First-principles data

Ba2PtSe (space group P4/mmm, no. 123) by TASK => electron effective mass 0.34 m_e
O9Pb3SnZr2 (space group P3m1, no. 156) by AM05 => electron effective mass 0.37 m_e